Calculated properties

a single Cu adatom at an A step (with a square microfacet) of Pd(111) by transition-state theory on r²SCAN+rVV10 with PBEsol's prefactor (remark: this method missed its lab check on barriers; the slab's magnetism may be an artefact; the prefactor is assumed, and may be tenfold off) => per-path rate constant for interlayer exchange down the step at 25 °C 96000 s⁻¹, per-path rate constant for interlayer exchange down the step at 100 °C 2.9e+06 s⁻¹, per-path rate constant for interlayer exchange down the step at 250 °C 1.4e+08 s⁻¹, per-path rate constant for interlayer exchange down the step at 400 °C 1.2e+09 s⁻¹
lone Zn adatom on stepped Cu(111) at the B step (triangular microfacet) by transition-state theory on RPBE with r²SCAN+rVV10's prefactor (remark: the same calculation in r2SCAN+rVV10 missed its lab check on barriers; the prefactor is assumed, and may be tenfold off) => per-path rate constant for interlayer exchange down the step at 25 °C 3e+08 s⁻¹, per-path rate constant for interlayer exchange down the step at 100 °C 1.7e+09 s⁻¹, per-path rate constant for interlayer exchange down the step at 250 °C 1.2e+10 s⁻¹, per-path rate constant for interlayer exchange down the step at 400 °C 3.6e+10 s⁻¹
a single Ni adatom at an A step (with a square microfacet) of Ru(0001) by transition-state theory on RPBE with PBEsol's prefactor (remark: the same calculation in r2SCAN+rVV10 missed its lab check on barriers; the prefactor is assumed, and may be tenfold off) => per-path rate constant for interlayer exchange down the step at 25 °C 0.028 s⁻¹, per-path rate constant for interlayer exchange down the step at 100 °C 19 s⁻¹, per-path rate constant for interlayer exchange down the step at 250 °C 32000 s⁻¹, per-path rate constant for interlayer exchange down the step at 400 °C 2e+06 s⁻¹
one Al adatom at the A step of Ir(111), the step with a square microfacet by transition-state theory on PBEsol with r²SCAN+rVV10's prefactor (remark: the same calculation in r2SCAN+rVV10 missed its lab check on barriers; the prefactor is assumed, and may be tenfold off) => per-path rate constant for interlayer exchange down the step at 25 °C 8.9 s⁻¹, per-path rate constant for interlayer exchange down the step at 100 °C 2000 s⁻¹, per-path rate constant for interlayer exchange down the step at 250 °C 970000 s⁻¹, per-path rate constant for interlayer exchange down the step at 400 °C 3e+07 s⁻¹
lone W adatom on stepped Re(0001) at the B step (triangular microfacet) by transition-state theory on r²SCAN+rVV10 (remark: this method missed its lab check on barriers; the prefactor is assumed, and may be tenfold off) => per-path rate constant for interlayer exchange down the step at 25 °C 0.0025 s⁻¹, per-path rate constant for interlayer exchange down the step at 100 °C 2.5 s⁻¹, per-path rate constant for interlayer exchange down the step at 250 °C 6500 s⁻¹, per-path rate constant for interlayer exchange down the step at 400 °C 520000 s⁻¹
single Al adatom at an Ta-substituted B-type step of Al(111), with every second edge atom replaced by Ta by transition-state theory on PBEsol with r²SCAN+rVV10's prefactor (remark: the same calculation in r2SCAN+rVV10 missed its lab check on barriers; the added element's arrangement is assumed; the prefactor is assumed, and may be tenfold off) => per-path rate constant for interlayer exchange down the step at 25 °C 3.5e+10 s⁻¹, per-path rate constant for interlayer exchange down the step at 100 °C 8.4e+10 s⁻¹
a single Bi adatom at a B step (with a triangular microfacet) of Ti(0001) by transition-state theory on RPBE with PBEsol's prefactor (remark: the same calculation in r2SCAN+rVV10 missed its lab check on barriers; the prefactor is assumed, and may be tenfold off) => per-path rate constant for interlayer exchange down the step at 25 °C 2.8e+10 s⁻¹
lone Co adatom on stepped Mg(0001) at the B step (triangular microfacet) by transition-state theory on RPBE with r²SCAN+rVV10's prefactor (remark: the same calculation in r2SCAN+rVV10 missed its lab check on barriers; the adatom is metastable, as it's lower once it enters or rearranges the surface; the prefactor is assumed, and may be tenfold off; only a scale, as the barrier is under 3 kT) => per-path rate constant for interlayer exchange down the step at 25 °C 2.3e+12 s⁻¹, per-path rate constant for interlayer exchange down the step at 100 °C 2.3e+12 s⁻¹, per-path rate constant for interlayer exchange down the step at 250 °C 2.3e+12 s⁻¹, per-path rate constant for interlayer exchange down the step at 400 °C 2.3e+12 s⁻¹
a single Al adatom at an A step (with a square microfacet) of Rh(111) by transition-state theory on r²SCAN+rVV10 with PBEsol's prefactor (remark: this method missed its lab check on barriers; the slab's magnetism may be an artefact; the prefactor is assumed, and may be tenfold off) => per-path rate constant for interlayer exchange down the step at 25 °C 650000 s⁻¹, per-path rate constant for interlayer exchange down the step at 100 °C 1.5e+07 s⁻¹, per-path rate constant for interlayer exchange down the step at 250 °C 5.4e+08 s⁻¹, per-path rate constant for interlayer exchange down the step at 400 °C 3.9e+09 s⁻¹
one Nb adatom at the A step of Pt(111), the step with a square microfacet by transition-state theory on RPBE with PBEsol's prefactor (remark: the same calculation in r2SCAN+rVV10 missed its lab check on barriers; the adatom is metastable, as it's lower once it enters or rearranges the surface; the prefactor is assumed, and may be tenfold off; only a scale, as the barrier is under 3 kT) => per-path rate constant for interlayer exchange down the step at 25 °C 2.2e+12 s⁻¹, per-path rate constant for interlayer exchange down the step at 100 °C 2.5e+12 s⁻¹, per-path rate constant for interlayer exchange down the step at 250 °C 2.9e+12 s⁻¹, per-path rate constant for interlayer exchange down the step at 400 °C 3.1e+12 s⁻¹
single Fe adatom at a close-packed step on the Ag(100) surface by transition-state theory on RPBE with r²SCAN+rVV10's prefactor (remark: the same calculation in r2SCAN+rVV10 missed its lab check on barriers; the adatom is metastable, as it's lower once it enters or rearranges the surface; the prefactor is assumed, and may be tenfold off) => per-path rate constant for interlayer exchange down the step at 25 °C 5.8e+09 s⁻¹, per-path rate constant for interlayer exchange down the step at 100 °C 2.1e+10 s⁻¹, per-path rate constant for interlayer exchange down the step at 250 °C 9.5e+10 s⁻¹
single Hf adatom at a close-packed step on the Nb(110) surface by transition-state theory on PBEsol (remark: the same calculation in r2SCAN+rVV10 missed its lab check on barriers; the prefactor is assumed, and may be tenfold off) => per-path rate constant for interlayer exchange down the step at 25 °C 1500 s⁻¹, per-path rate constant for interlayer exchange down the step at 100 °C 87000 s⁻¹, per-path rate constant for interlayer exchange down the step at 250 °C 9.2e+06 s⁻¹, per-path rate constant for interlayer exchange down the step at 400 °C 1.2e+08 s⁻¹
a single Nb adatom at a close-packed step of V(110) by transition-state theory on PBEsol (remark: the same calculation in r2SCAN+rVV10 missed its lab check on barriers; the prefactor is assumed, and may be tenfold off) => per-path rate constant for interlayer exchange down the step at 25 °C 1.8e+10 s⁻¹, per-path rate constant for interlayer exchange down the step at 100 °C 4.6e+10 s⁻¹
one Bi adatom at the A step of Hf(0001), the step with a square microfacet by transition-state theory on r²SCAN+rVV10 with PBEsol's prefactor (remark: this method missed its lab check on barriers; the program warned about an electronic state; the slab's magnetism may be an artefact; the prefactor is assumed, and may be tenfold off) => per-path rate constant for interlayer exchange down the step at 25 °C 440 s⁻¹, per-path rate constant for interlayer exchange down the step at 100 °C 33000 s⁻¹, per-path rate constant for interlayer exchange down the step at 250 °C 4.6e+06 s⁻¹, per-path rate constant for interlayer exchange down the step at 400 °C 7e+07 s⁻¹
a single Zr adatom at a close-packed step of Ta(110) by transition-state theory on RPBE with PBEsol's prefactor (remark: the same calculation in r2SCAN+rVV10 missed its lab check on barriers; the prefactor is assumed, and may be tenfold off) => per-path rate constant for interlayer exchange down the step at 25 °C 810 s⁻¹, per-path rate constant for interlayer exchange down the step at 100 °C 60000 s⁻¹, per-path rate constant for interlayer exchange down the step at 250 °C 8.2e+06 s⁻¹, per-path rate constant for interlayer exchange down the step at 400 °C 1.3e+08 s⁻¹
one Ti adatom at the A step of Os(0001), the step with a square microfacet by transition-state theory on RPBE with r²SCAN+rVV10's prefactor (remark: the same calculation in r2SCAN+rVV10 missed its lab check on barriers; the prefactor is assumed, and may be tenfold off) => per-path rate constant for interlayer exchange down the step at 25 °C 0.00072 s⁻¹, per-path rate constant for interlayer exchange down the step at 100 °C 1.0 s⁻¹, per-path rate constant for interlayer exchange down the step at 250 °C 4100 s⁻¹, per-path rate constant for interlayer exchange down the step at 400 °C 410000 s⁻¹